Computed values

gaseous Mo(EtCp)⁺, triplet, rearranged, cation of: (ethylcyclopentadienyl)molybdenum by ωB97X-D3(BJ) → Hirshfeld charge on the Mo atom 0.64 e, Hirshfeld spin population on the Mo atom 1.79
gaseous MoH2Cl⁻, quintet, anion of: chlorodihydridomolybdenum by ωB97X-D3(BJ) → Hirshfeld charge on the Mo atom -0.01 e, Hirshfeld charge on each H atom -0.25 e, Hirshfeld charge on the Cl atom -0.49 e, Hirshfeld spin population on the Mo atom 3.80, Hirshfeld spin population on each H atom 0.04, Hirshfeld spin population on the Cl atom 0.11
gaseous Mo(PF3)3, name: tris(trifluorophosphine)molybdenum by ωB97X-D3(BJ) → Hirshfeld charge on the Mo atom 0.31 e, Hirshfeld charge on each trifluorophosphine ligand -0.10 e
gaseous MoCl3I, name: trichloroiodomolybdenum by ωB97X-D3(BJ) → Hirshfeld charge on the Mo atom 0.54 e, Hirshfeld charge on each Cl atom -0.15 e, Hirshfeld charge on the I atom -0.08 e, Hirshfeld spin population on the Mo atom 1.54, Hirshfeld spin population on each Cl atom 0.11, Hirshfeld spin population on the I atom 0.13
gaseous Mo(NtBu)2(NH2)⁺, singlet, cation of: amidobis(tert-butylimido)molybdenum by ωB97X-D3(BJ) → Hirshfeld charge on the Mo atom 0.97 e, Hirshfeld charge on each tert-butylimido ligand 0.02 e, Hirshfeld charge on the amido ligand 0.00 e
gaseous Mo(O)MeCl, name: chloro(methyl)oxomolybdenum by ωB97X-D3(BJ) → Hirshfeld charge on the Mo atom 0.74 e, Hirshfeld charge on the O atom -0.33 e, Hirshfeld charge on the methyl ligand -0.16 e, Hirshfeld charge on the Cl atom -0.25 e, Hirshfeld spin population on the Mo atom 1.90, Hirshfeld spin population on the O atom -0.05
gaseous MoO2(OEt)⁻, singlet, anion of: ethoxodioxomolybdenum by ωB97X-D3(BJ) → Hirshfeld charge on the Mo atom 0.38 e, Hirshfeld charge on each lone O on the central Mo -0.52 e, Hirshfeld charge on the ethoxo ligand -0.35 e
gaseous MoF2Cl3⁻, triplet, anion of: trichlorodifluoromolybdenum by ωB97X-D3(BJ) → Hirshfeld charge on the Mo atom 0.63 e, Hirshfeld charge on each F atom -0.27 e, least positive Hirshfeld charge on one Cl atom -0.41 e, most positive Hirshfeld charge on one Cl atom -0.26 e, Hirshfeld spin population on the Mo atom 1.64, Hirshfeld spin population on each F atom 0.06
gaseous Mo(O)H⁺, triplet, cation of: hydridooxomolybdenum by ωB97X-D3(BJ) → Hirshfeld charge on the Mo atom 1.19 e, Hirshfeld charge on the O atom -0.14 e, Hirshfeld charge on the H atom -0.06 e, Hirshfeld spin population on the Mo atom 2.04, Hirshfeld spin population on the O atom -0.07, Hirshfeld spin population on the H atom 0.04
gaseous MoMeF, name: fluoro(methyl)molybdenum by ωB97X-D3(BJ) → Hirshfeld charge on the Mo atom 0.51 e, Hirshfeld charge on the methyl ligand -0.20 e, Hirshfeld charge on the F atom -0.32 e, Hirshfeld spin population on the Mo atom 3.80, Hirshfeld spin population on the methyl ligand 0.10, Hirshfeld spin population on the F atom 0.10
gaseous MoCl(NCMe)2, name: bis(acetonitrile)chloromolybdenum by ωB97X-D3(BJ) → Hirshfeld charge on the Mo atom 0.19 e, Hirshfeld charge on the Cl atom -0.40 e, least positive Hirshfeld charge on one acetonitrile ligand 0.04 e, most positive Hirshfeld charge on one acetonitrile ligand 0.16 e, Hirshfeld spin population on the Mo atom 4.50, Hirshfeld spin population on the Cl atom 0.14
gaseous MoHCl4⁻, triplet, anion of: tetrachlorohydridomolybdenum by ωB97X-D3(BJ) → Hirshfeld charge on the Mo atom 0.45 e, Hirshfeld charge on the H atom -0.11 e, least positive Hirshfeld charge on one Cl atom -0.40 e, most positive Hirshfeld charge on one Cl atom -0.27 e, Hirshfeld spin population on the Mo atom 1.66, Hirshfeld spin population on the H atom -0.01
gaseous MoH5, name: molybdenum pentahydride by ωB97X-D3(BJ) → Hirshfeld charge on the Mo atom 0.53 e, least positive Hirshfeld charge on one H atom -0.14 e, most positive Hirshfeld charge on one H atom -0.07 e, Hirshfeld spin population on the Mo atom 0.98, Hirshfeld spin population on each H atom 0.00
gaseous Mo(NtBu)(NMe2)2, name: (tert-butylimido)bis(dimethylamido)molybdenum by ωB97X-D3(BJ) (remark: a ground state's spin is unsure) → Hirshfeld charge on the Mo atom 0.42 e, Hirshfeld charge on the tert-butylimido ligand -0.20 e, Hirshfeld charge on each dimethylamido ligand -0.11 e
gaseous MoClI⁺, quartet, cation of: chloroiodomolybdenum by ωB97X-D3(BJ) → Hirshfeld charge on the Mo atom 0.80 e, Hirshfeld charge on the Cl atom 0.00 e, Hirshfeld charge on the I atom 0.20 e, Hirshfeld spin population on the Mo atom 2.93, Hirshfeld spin population on the Cl atom 0.09, Hirshfeld spin population on the I atom -0.01
gaseous MoO(OH)2, name: dihydroxooxomolybdenum by ωB97X-D3(BJ) (remark: a ground state's spin is unsure) → Hirshfeld charge on the Mo atom 0.81 e, Hirshfeld charge on the lone O on the central Mo -0.37 e, Hirshfeld charge on each hydroxo ligand -0.22 e, Hirshfeld spin population on the Mo atom 1.83, Hirshfeld spin population on the lone O on the central Mo -0.02, Hirshfeld spin population on each hydroxo ligand 0.09
gaseous MoCl4(NMe2)⁻, triplet, anion of: tetrachloro(dimethylamido)molybdenum by ωB97X-D3(BJ) → Hirshfeld charge on the Mo atom 0.56 e, least positive Hirshfeld charge on one Cl atom -0.38 e, most positive Hirshfeld charge on one Cl atom -0.34 e, Hirshfeld charge on the dimethylamido ligand -0.11 e, Hirshfeld spin population on the Mo atom 1.68, lowest Hirshfeld spin population on one Cl atom 0.07
gaseous MoCpCl(CO)2⁻, doublet, anion of: dicarbonylchloro(cyclopentadienyl)molybdenum by ωB97X-D3(BJ) → Hirshfeld charge on the Mo atom 0.32 e, Hirshfeld charge on the cyclopentadienyl ligand -0.31 e, Hirshfeld charge on the Cl atom -0.43 e, Hirshfeld charge on each carbonyl ligand -0.29 e, Hirshfeld spin population on the Mo atom 0.64, Hirshfeld spin population on the cyclopentadienyl ligand 0.10
gaseous MoFCl4, name: tetrachlorofluoromolybdenum by ωB97X-D3(BJ) → Hirshfeld charge on the Mo atom 0.75 e, Hirshfeld charge on the F atom -0.17 e, least positive Hirshfeld charge on one Cl atom -0.20 e, most positive Hirshfeld charge on one Cl atom -0.09 e, Hirshfeld spin population on the Mo atom 0.76, Hirshfeld spin population on the F atom -0.01
gaseous MoH(CO)5⁻, singlet, anion of: pentacarbonylhydridomolybdenum by ωB97X-D3(BJ) → Hirshfeld charge on the Mo atom 0.08 e, Hirshfeld charge on the H atom -0.17 e, least positive Hirshfeld charge on one carbonyl ligand -0.26 e, most positive Hirshfeld charge on one carbonyl ligand -0.17 e
gaseous Mo(allyl)3, name: tris(allyl)molybdenum by ωB97X-D3(BJ) → Hirshfeld charge on the Mo atom 0.52 e, least positive Hirshfeld charge on one allyl ligand -0.21 e, most positive Hirshfeld charge on one allyl ligand -0.12 e, Hirshfeld spin population on the Mo atom 0.81, lowest Hirshfeld spin population on one allyl ligand 0.04, highest Hirshfeld spin population on one allyl ligand 0.1
gaseous MoCl(OMe)⁻, sextet, anion of: chloro(methoxo)molybdenum by ωB97X-D3(BJ) → Hirshfeld charge on the Mo atom 0.05 e, Hirshfeld charge on the Cl atom -0.53 e, Hirshfeld charge on the methoxo ligand -0.52 e, Hirshfeld spin population on the Mo atom 4.66, Hirshfeld spin population on the Cl atom 0.15, Hirshfeld spin population on the methoxo ligand 0.19
gaseous MoCl4(NH2), name: amidotetrachloromolybdenum by ωB97X-D3(BJ) → Hirshfeld charge on the Mo atom 0.70 e, least positive Hirshfeld charge on one Cl atom -0.21 e, most positive Hirshfeld charge on one Cl atom -0.14 e, Hirshfeld charge on the amido ligand 0.00 e, Hirshfeld spin population on the Mo atom 0.80, lowest Hirshfeld spin population on one Cl atom 0.01
gaseous Mo(allyl)⁺, quintet, cation of: (allyl)molybdenum by ωB97X-D3(BJ) → Hirshfeld charge on the Mo atom 0.82 e, Hirshfeld charge on the allyl ligand 0.18 e, Hirshfeld spin population on the Mo atom 3.80, Hirshfeld spin population on the allyl ligand 0.20